Simulation summary

crystal & space group & case & method & remark & net magnetic moment μ [μB per atom] \\
\hline
VNbF6 & I4/mmm, No. 139 & +2% (110) biaxial strain & HSE06 hybrid DFT & - & 0.00 \\
Cu5PtCo & R3m, No. 160 & - & TM & - & 0.24 \\
CrBiBr6 & C2, No. 5 & - & LAK & - & 0.38 \\
SnFeMn & Pnma, No. 62 & -3.6% (001) biaxial strain & optPBE-vdW & - & 1.55 \\
MnSi2 & Fm-3m, No. 225 & - & SCAN & - & 0.71 \\
Al2CoFe & P4/mmm, No. 123 & P4/mmm chemical order, 33% hetero-pairs & GGA-PBEsol & - & 0.14 \\
InCoFe & P6_3/mmc, No. 194 & - & WC & - & 1.14 \\
Sr2NiTeO6 & I4/m & - & LDA+U & not the ground state & 0.20 \\
Ga3Co12Ir & P4/mmm, No. 123 & - & r2SCAN meta-GGA & - & 1.27 \\
Co2Fe2Mn & Fmm2, No. 42 & sheared by +2.25% between the [010] and [001] axes & GGA-PBEsol & - & 1.95 \\
IrBaGeO6 & P312, No. 149 & - & revTPSS & - & 0.30 \\
NiPtRhOs & Pmmm, No. 47 & using the FeRhPtNi cell parameters & DFT-LDA & - & 0.00 \\
NiCs2F5 & P4/mmm, No. 123 & - & DFT-LDA & - & 0.00 \\
PdMn3Ti4 & P4/mmm, No. 123 & under uniaxial strain of +1.6% in the [110] direction, other dimensions fixed & r2SCAN meta-GGA & doubtful & 0.18 \\
Pu3Sn & P4mm & +0.5% biaxial strain in the (100) plane & GGA-PBEsol & - & 0.00 \\
Al6NiIr3Co2 & Pm, No. 6 & - & DFT-LDA & - & 0.02 \\
MnAgK2Br6 & C2/m, No. 12 & AFM stacking of FM (110) layers & HSE06 hybrid DFT & - & 0.00 \\
C4H12Br4FeP & F-43m, No. 216 & at 1.5 gigapascals & DFT-LDA & - & 0.23 \\
Ag5Co & Cmmm, No. 65 & - & HSE06 hybrid DFT & not the ground state & 0.34 \\
Au8Mo & I4/mmm, No. 139 & using the MoIr8 cell parameters & r2SCAN meta-GGA & - & 0.24 \\
AgMoCl6 & R-3, No. 148 & under uniaxial strain of +2% in the [1-100] direction, other dimensions fixed & GGA-PBEsol & - & 0.12 \\
LuSmSi & I4/mmm, No. 139 & - & GGA-PBEsol & - & 2.00 \\
Fe2Si & P-62m, No. 189 & - & r2SCAN meta-GGA & - & 1.43 \\
AlPtCoTi & F-43m, No. 216 & - & vdW-DF-cx & - & 0.36 \\